DFT (r2SCAN) predicts that CoNi2Cu5 (space group C2/m) has a magnetization M of 0.32 μB/atom.

AM05 gives Al₂Cu₂Co (space group I4/mmm) a magnetization M of 0.30 μB/atom.

DFT (PBEsol) gives Nb₂FeCa₃O₉ (space group P-3m1) (at 6 GPa) (remark: doubtful: the run may have ended in a false, metastable or unconverged electronic or spin state) a magnetization M of 0.27 μB/atom.

SCAN predicts that Ti2Co4GaAl (space group P4/mmm) has a magnetization M of 0.26 μB/atom.

DFT (PBEsol) gives CrZr₂HfC₄ (space group C2/m) a magnetization M of 0.18 μB/atom.

hybrid DFT (HSE06) predicts that neptunium tribromide (space group P6₃/m) (+2.4% biaxial strain in the (0001) plane, other dimensions held) has a magnetization M of 1.00 μB/atom.

DFT (r2SCAN) predicts that Co₂Ir₃ (space group I4/mmm) (remark: doubtful: two programs disagree under PBEsol) has a magnetization M of 0.91 μB/atom.

DFT (PBEsol) predicts that CuCo₅P (space group P4/mmm) has a magnetization M of 0.85 μB/atom.

DFT (PBEsol) gives ferrous pyrophosphate (space group C2/m) a magnetization M of 0.73 μB/atom.

DFT (r2SCAN) predicts that TlCuNa₂F₆ (space group Fm-3m) has a magnetization M of 0.04 μB/atom.

PBEsol+U predicts that Ga₂ZnGd₉ (space group Cmmm) has a magnetization M of 5.79 μB/atom.

HISS predicts that NiCoFe₂Pt (space group P4mm) has a magnetization M of 1.87 μB/atom.